Compound	Symmetry	System	Functional	Remark	Density of electronic states g(E) within roughly 0.4 eV on either side of the Fermi level [states/eV per atom]
TaWSe2Te2	P3m1	+1.5% biaxial strain in the (0001) plane	PBE+D3(BJ)	doubtful	0.441
Ga2 I1 N1	P3m1	-	rev-vdW-DF2	-	0.313